Computed values

r2SCAN+rVV10 run on Au3SeF (P2_1/c) finished: formation energy = -0.43 eV per atom
r2SCAN+rVV10 run on ZrTiAs2Te2 (Pmmm) finished: formation energy = -0.91 eV per atom
r2SCAN+U run on Mo5Re3O24 (P1) finished: formation energy = -1.87 eV per atom
DFT (r2SCAN) run on MnCoP2 (Pmn21) finished: formation energy = -0.52 eV per atom
r2SCAN+rVV10 run on titanium telluride (Ti3Te7) (P2_1/m) finished: formation energy = -0.71 eV per atom
DFT (r2SCAN) run on ordered CrSn0.5Ge0.5 (P-3m1) finished: formation energy = 0.05 eV per atom
r2SCAN+U+rVV10 run on Ni2PdSnO5 (Pmm2) finished: formation energy = -1.04 eV per atom
r2SCAN+rVV10 run on Ge2SiS6 (P4_2/m) finished: formation energy = -0.49 eV per atom
r2SCAN+rVV10 run on KrF2 (P212121) finished: formation energy = -0.11 eV per atom; vs experimental value: KrF2 (solid): formation enthalpy = 18.8 kJ/mol (298 K)
r2SCAN+U run on titanium niobium oxide (Ti2NbO5) (Pca2_1) finished: formation energy = -3.03 eV per atom
r2SCAN+rVV10 run on lithium mercury arsenide (LiHgAs) (Pnma) finished: formation energy = -0.28 eV per atom
hybrid DFT (HSE06) run on Ag2TeO3 (P21/c) finished: formation energy = -0.54 eV per atom
r2SCAN+U run on NiSc3O6 (P-3m1) finished: formation energy = -2.95 eV per atom
r2SCAN+rVV10 run on copper indium telluride (Cu5InTe4) (P4/mmm) finished: formation energy = 0.04 eV per atom
r2SCAN+U run on LiMgCrVO4 (P2/m) finished: formation energy = -2.50 eV per atom
DFT (r2SCAN) run on strontium yttrium phosphide (Sr3Y2P4) (R3) finished: formation energy = -1.40 eV per atom
DFT (r2SCAN) run on Zr2Mn5Sn3 (Pmn21) finished: formation energy = -0.16 eV per atom
DFT (r2SCAN) run on Ga7B3 (R-3) finished: formation energy = 0.06 eV per atom
r2SCAN+rVV10 run on titanium tungsten oxide (Ti3WO8) (C2/m) finished: formation energy = -3.07 eV per atom
DFT (r2SCAN) run on monoclinic tungsten(IV) oxide finished: formation energy = -2.10 eV per atom; vs experimental value: formation enthalpy = -570 kJ/mol (298 K)
DFT (r2SCAN) run on RuSi2O6 (P42/mnm) finished: formation energy = -2.25 eV per atom
DFT (r2SCAN) run on V2Mn3Al (P-3m1) finished: formation energy = -0.33 eV per atom
DFT (r2SCAN) run on aluminum germanide (AlGe5) (Cmmm) finished: formation energy = 0.02 eV per atom
r2SCAN+U run on Mo3O4(OH)2 (P2_1/c) finished: formation energy = -1.75 eV per atom
DFT (r2SCAN) run on sodium barium phosphide (NaBaP) (P6_3/mmc) finished: formation energy = -0.93 eV per atom
DFT (r2SCAN) run on strontium lanthanum antimonide (Sr3La2Sb4) (P4_1) finished: formation energy = -1.37 eV per atom
DFT-PBEsol run on strontium cobalt nitride (Sr2CoN) (I4/mcm) finished: formation energy = -0.49 eV per atom
DFT (r2SCAN) run on Ba3LaCuAs4 (Pm) finished: formation energy = -1.24 eV per atom
DFT (r2SCAN) run on hafnium tantalum carbide (Hf2TaC) (P6_3/mmc) finished: formation energy = -0.47 eV per atom
r2SCAN+rVV10 run on HBO2 (metaboric acid) (P2_12_12_1) finished: formation energy = -2.02 eV per atom; vs experimental value: HBO2 (phase not stated): formation enthalpy = -794.25 kJ/mol (298.15 K)
DFT (r2SCAN) run on TcAg2Zn intermetallic (R-3m) finished: formation energy = 0.00 eV per atom
r2SCAN+rVV10 run on Bi2Sb2TeSe5 (P-1) finished: formation energy = -0.31 eV per atom